Within HSE06, CuScSnS3 in P21/m, #11 is found to have a computed band gap of 1.8 eV.